Calculated properties

Q: What does ωB97M-V//r2SCAN+rVV10 give for the reaction O-H* + RuCp2 → O-Ru(C5H5)* + CpH (first ligand exchange) on hydroxylated monoclinic HfO₂(-111) surface with terminal and bridging OH densities of 2.3 and 2.3 nm⁻², respectively (A = 1.31 nm² per surface cell) (remark: r2SCAN+rVV10 missed its lab check on barriers; the reference surface relaxed to a lower form)?
A: The ΔE‡ (from the adsorbed state) is 2.21 eV, the apparent activation energy (TS relative to the separated reactants) is 1.36 eV, the Eb,rev referenced to the adsorbed products is 0.56 eV and the maximum uphill energy along the full pathway through desorption, from any state to any later one is 3.10 eV.

Q: What does ωB97X-D3(BJ) give for the transition state of the gas-phase oxidative addition RhCl3 + H2 → RhH2Cl3 (singlet path, step 2 of 2)?
A: The imaginary frequency ν‡ (absolute value) is 128 1/cm and the sum of Hirshfeld charges on the atoms of the first reactant is -0.13 e.

Task: estimate the PBEsol on HSE06 geometries result for a Nᵢ center in α-Al₂O₃ (R-3c) (charge state 0, total spin 1/2, approximate point group C1).
Answer: summed spin population Σρ(Al) 0.05 electrons, summed spin population Σρ(N) 0.44 electrons and summed spin population Σρ(O) 0.51 electrons

Q: What does HSE06-D3(BJ)//r2SCAN+rVV10 give for trichloro(cyclopentadienyl)hafnium adsorbed on a full inhibitor layer of acetic acid (bound by AcOH + OH* → C2H3O2* + H2O; 3.4 per nm²), less one molecule per cell, on amorphous SiO₂ with 4.1×10¹⁴ OH/cm² (A = 1.45 nm² per cell) (remark: not checked against measurements; one patch of a glass that a learned potential made; the slab has a lower form)?
A: The E_ads of the molecule (negative = bound) is -0.96 eV.

Q: What does r2SCAN+rVV10 give for the noncentrosymmetric orthorhombic Pca2₁ polymorph of ZrO₂ (on a (001) polar-phase template at +3% epitaxial strain, each phase in its own minimum-energy orientation) (remark: not checked against measurements)?
A: The theoretical electronic band gap is 4.3 eV.

Q: What does r2SCAN+rVV10 give for an Alᵢ center in 2H-WSe₂?
A: The nearest-neighbour Al–Se distance, charge state +2 is 2.55 angstrom and the nearest-neighbour Al–Se distance, charge state +1 is 2.57 angstrom.

Q: What does HSE06 hybrid DFT give for interstitial Al in diamond cubic Si (Fd-3m) (charge +2, spin 1/2, about Td symmetry, nucleus: Si with 4 Si at 2.35 to 2.36 Å, 4.54 Å from the atom with the most spin, mean of 12 alike) (remark: the isotropic part lacks core polarization)?
A: The ²⁹Si HFC Axx (principal value of smallest magnitude) is -2.12 MHz, the intermediate-magnitude principal value of the ²⁹Si hyperfine tensor is -2.24 MHz and the ²⁹Si A-tensor eigenvalue of greatest magnitude is -5.07 MHz.

Q: What does HSE06 on r2SCAN geometries give for a Ga atom (bonded to 4 O at 1.78 to 1.90 Å) in InGaZnO₄ (amorphous, quench rate = 270 K/ps) (pristine, quenched model 8) (remark: such values missed their lab check; a learned potential made the glass)?
A: The ⁷¹Ga quadrupolar coupling constant C_Q is 25.6 MHz.

Task: estimate the r2SCAN+rVV10 result for one B atom on free-standing monolayer h-BN with a single N vacancy (the relaxed defect's two sides differ, and one is called the upper, where it lands from above).
Answer: maximum guest harmonic frequency in the rigid-sheet approximation 1000 1/cm, 2nd largest harmonic wavenumber from the guest-only partial Hessian (sheet frozen) 1000 1/cm and wavenumber of the guest's 3rd highest vibration in the harmonic approximation (sheet immobilized) 494 1/cm

Q: What does optB88-vdW//r2SCAN+rVV10 give for the reaction [C4H9O3P]H* + Hf(MeCp)2Me(OMe) → [C4H9O3P]Hf(MeCp)2(OMe)* + CH4 (Hf(MeCp)2Me(OMe) = methoxo(methyl)bis(methylcyclopentadienyl)hafnium) at a full inhibitor layer of butylphosphonic acid (bound by BuPO3H2 → PC4H10O3* + ½ H2; 5.4 per nm²) on bare Cu(111) (1.48 nm² cell) (remark: not checked against measurements; from a constrained structure, not a true saddle)?
A: The apparent barrier (transition state vs. separated reactants) is 4.27 eV and the barrier height measured from the adsorbed state is 5.04 eV.

Q: What does harmonic transition-state theory on r2SCAN+rVV10//rev-vdW-DF2 give for the reaction Ru(CH2CHCH2)2(cod)* → Ru(cyclo[CCH2CH2CHCHCH2CH2CH])(CH2CHCH2)2* + H* on Ru(0001) (cod: 1,5-cyclooctadiene) (remark: the same calculation in rev-vdW-DF2 missed its lab check on barriers; it probably has a faster way to split)?
A: The log₁₀ of the forward rate constant kf (s⁻¹) at 200 °C is 7.7, the log₁₀ of the forward rate constant kf (s⁻¹) at 300 °C is 8.6, the log₁₀ of the forward rate constant kf (s⁻¹) at 400 °C is 9.3, the log10 of the backward rate constant in site⁻¹ s⁻¹ at 300 °C and unit coverages is -17.9 and the log₁₀ of the surface reaction probability per collision from the gas phase at 300 °C is 0.0.

Task: estimate the r2SCAN+rVV10 result for the etch step ClF3(g) → ClF (on 1 N) + 2 F (each on 1 Al) (ClF3 breaking its Cl-F bond) on bare AlN(10-10) (0.93 nm² cell).
Answer: ZPE correction to ΔE_rxn (product relative to separated reactants) -0.01 eV

Q: What does HSE06 on r2SCAN geometries give for an O atom (bonded to 2 In and 1 Ga; to 3 In and 1 Ga without the defect; 3.96 Å from the defect) at interstitial H (charge -1; as a hydroxyl; nearest metals In at 2.4 Å, Ga at 2.5 Å, In at 2.5 Å, In at 2.7 Å and Ga at 3.0 Å) in a-In-Ga-O (cation ratio In:Ga = 1:1) (remark: such values missed their lab check; a learned potential made the glass; metals trap two of the electrons, and in HSE06 such forms are almost never as stable as charge +1; includes a lasting rearrangement of the glass)?
A: The C_Q(¹⁷O) is 4.95 MHz.

Task: estimate the harmonic transition-state theory on optB88-vdW//rev-vdW-DF2 result for the fragmentation of surface-bound Al(N(CH₃)₂)(Cp) into the adsorbates Al(Cp) and N(CH₃)₂ on RhAl(110) terminated by aluminum and rhodium (remark: the same calculation in rev-vdW-DF2 missed its lab check on barriers).
Answer: log₁₀ of the forward rate constant kf (s⁻¹) at 200 °C 6.1, log₁₀ of the forward rate constant kf (s⁻¹) at 300 °C 7.2, log₁₀ of the forward rate constant kf (s⁻¹) at 400 °C 8.0 and log10 of the backward rate constant in site⁻¹ s⁻¹ at 300 °C and unit coverages 8.1

Task: estimate the HISS result for interstitial H near the interface of amorphous HfO2 on amorphous Al2O3 (1.4 Å into the amorphous Al2O3 from interface 2, bonded to 1 O at charge +1, bonded to 2 Hf at charge -1, Fermi level at the VBM of amorphous HfO2, against H2 molecules) (remark: one site in one model; not converged with the cell's size; its depth differs with its charge; not checked against measurements).
Answer: formation energy of the -1 charge state 4.26 eV

Task: estimate the r2SCAN meta-GGA result for an In atom (bonded to 5 O; 2.73 Å from the defect) at an O vacancy (charge +2; the missing O was bonded to 3 In; nearest metals In at 2.1 Å, In at 2.2 Å, In at 2.6 Å, In at 2.7 Å and Zn at 3.6 Å) in amorphous In-Ga-Zn oxide (In:Ga:Zn = 3:1:2) (remark: not checked against measurements; a learned potential made the glass; without the cell's charged background, about 0.2 eV higher per unit of positive charge; with the core hole its sign may differ).
Answer: initial-state indium 1s core-electron binding energy minus its mean value in the film without defects -0.05 eV and In 1s binding energy shift without final-state effects, relative to the same atom in the absence of the defect 0.10 eV

Q: What does HSE06+D3(BJ) give for interstitial H near the interface of amorphous HfO2 on monolayer MoS2 (0.2 Å into the amorphous HfO2 from interface 1, bonded to 1 O at charge +1, bonded to 1 Hf at charge -1) (remark: one site in one model)?
A: The net spin magnetic moment in charge state -1 is 0.00 μ_B, the shortest bond length of the H atom, to Hf, charge state -1 is 1.917 angstrom and the q_IAO(H), charge state -1 is -0.38 e.

Q: What does RPBE on r2SCAN geometries give for a PKA on the Mg sublattice of MgO (Fm-3m) (E_PKA = 81 eV, one run, T = 0 K, 184 atoms, CN = 6 (O), initial velocity along [-1 -0.15 0.14], 12° off the PKA→bonded neighbor vector, impact parameter b = 0.4 Å to O 2.0 Å ahead) (remark: not checked against measurements)?
A: The highest potential energy of any trajectory frame, referenced to the ideal crystal is 57.76 eV.

Task: estimate the r2SCAN meta-GGA result for interstitial O₂ in amorphous In-Zn-O (In:Zn = 1:2) (site adjoining a void, optimized at q = 0 to O₂ of spin multiplicity 3, one O with a 2.62 Å bond to In, the other with no M–O bond) (remark: a learned potential made the glass; not checked against measurements, and a related check on crystals missed; one site in one model).
Answer: defect correlation energy U_eff 0.31 eV

Task: estimate the ωB97M-V//ωB97X-D3(BJ) result for gaseous Sc(OMe)2 (name: dimethoxoscandium).
Answer: energy of the optimised cation relative to the vertically ionised molecule -0.14 eV and change in anion energy upon geometry optimization from the neutral structure -0.03 eV

Q: What does ωB97M-V/C-PCM//B3LYP-D4 give for the oxidative reaction of the HO₂⁻ ion with the Ge–Ge linkage of Ge(OH)₃–GeH₃ (a molecular model of germanium) in aqueous medium (3 more waters included explicitly, 1 mol dm⁻³ etchant, oxidation proceeds stepwise) (remark: this method missed its lab check)?
A: The Gibbs free energy of association of the separated reactants into the reactant complex at 25 °C is -6.1 kJ mol⁻¹, the Gibbs free energy of the first transition state (Ge-O bond formation) relative to the separated reactants at 25 °C is 16.3 kJ mol⁻¹, the ΔGIM relative to the sum of the isolated reactants (adduct intermediate, T = 25 °C) is -9.4 kJ mol⁻¹ and the relative Gibbs energy of the post-reaction complex (25 °C, separated reactants as zero) is -374.8 kJ mol⁻¹.

Task: estimate the r2SCAN+rVV10 result for one titanium atom adsorbed on the bare (001) face of β-phase Mo₂N (adsorbed without reacting with the surface) (remark: this method missed its lab check; the slab's magnetism may be an artefact).
Answer: energy gain on adsorption of an isolated atom, E(slab) + E(free atom) − E(adatom/slab) 4.08 eV

Task: estimate the CCSD(T)//ωB97X-D3(BJ) result for the gas-phase dissociation AlMePh → AlPh + CH3 (remark: not checked against measurements).
Answer: D_0 1.85 eV

Q: What does ωB97M-V//ωB97X-D3(BJ) give for the gas-phase dissociation HfCpCl⁺ → HfCp⁺ + Cl (remark: not checked against measurements; a ground state's spin is unsure; spin-contaminated)?
A: The energy of dissociation at 0 K is 4.91 eV.

Q: What does ωB97M-V//r2SCAN+rVV10 give for the reaction Zr* + F* + Al(CH3)3(g) → Zr(CH3)* + AlF(CH3)2(g) at a top Zr atom (originally bonded to 6 F) on (-111) surface of β-ZrF₄ (surface area of 1.80 nm² per cell) (remark: not checked against measurements)?
A: The ΔE_rxn for the ligand-uptake step is 0.33 eV.

Task: estimate the B2GP-PLYP-D3(BJ)//ωB97X-D3(BJ) result for the gas-phase dissociative electron attachment e⁻ + Mo(C4H6)(CO) → Mo(CO)⁻ + 1,3-C4H6 (ligand: butadiene) (remark: not checked against measurements; a ground state's spin is unsure).
Answer: 0 K thermochemical threshold energy 2.59 eV

Q: What does RPBE//r2SCAN+rVV10 give for the removal of one surface atom as NO(g) on initially bare (100) surface of TiN after replacing 11.2 N per nm² with 2 O each (surface area of 0.71 nm² per cell) (remark: not checked against measurements; a rebuilt layer, which a real surface needn't reach; an upper bound; r2SCAN+rVV10's magnetism here may be an artefact)?
A: The removal energy at the easiest site found, with any ligands taken from the surface is 8.03 eV.

Task: estimate the DD-PBE0 result for substitutional N on the O site in amorphous In-Zn-O (In:Zn = 1:3) (O site originally coordinated by two Zn (1.92, 2.15 Å) and two In (2.17, 2.43 Å), Fermi level at the CBM, relative to ½N₂ and ½O₂) (remark: a learned potential made the glass; not checked against measurements, and a related check on crystals missed; a single hole may be bound too weakly; one site in one model; includes a lasting rearrangement of the glass).
Answer: energy required to form the defect in charge state 0 4.89 eV

Q: What does optB88-vdW//r2SCAN+rVV10 give for H2 adsorbed on a full inhibitor layer of methanethiol (bound by MeSH → CH3S* + ½ H2; 7.8 per nm²) on bare Mo(110) (1.54 nm² cell) (remark: r2SCAN+rVV10 missed its lab check on layers' densities and losses)?
A: The E_ads of the molecule (negative = bound) is -0.07 eV.

Q: What does HSE06-D3(BJ)//r2SCAN+rVV10 give for the reaction N-H* + HfCl4 → N-HfCl3* + HCl at a full inhibitor layer of benzotriazole (bound by benzotriazole + NH2* → C6H4N3* + NH3; 3.4 per nm²), less one molecule per cell, on amorphous Si₃N₄ with 4.3 NH₂ and 4.3 NH per 100 Å² of surface (A = 1.16 nm² per cell) (remark: not checked against measurements; from a constrained structure, not a true saddle; its edge-sharing tetrahedra may be unusually reactive; one patch of a glass that a learned potential made; the slab has a lower form)?
A: The apparent barrier (transition state vs. separated reactants) is -0.30 eV, the barrier height measured from the adsorbed state is 1.25 eV and the transition-state destabilization by the inhibitor (positive if raised), inhibited minus uninhibited surface at their respective best sites is 1.20 eV.

Task: estimate the PBE0-D3(BJ) on r2SCAN+rVV10 geometries result for one He atom in hydrogenated amorphous silicon nitride (SiN:H) with 20% H (modelled as Si44N62H26) (at one cell's lowest site, centred 2.18 Å from the nearest atom of the undisturbed glass, closest contact He to H 2.25 Å) (remark: not checked against measurements; the glass is a bond-switching model).
Answer: solution energy (relative to the free gas, negative if bound) 0.04 eV

Task: estimate the r2SCAN meta-GGA result for the Σ5 (001) twist grain boundary in fluorite NiSi2 (remark: not checked against measurements; a lower structure may exist).
Answer: GB energy 0.987 J/m² and interfacial excess volume per unit area 0.32 angstrom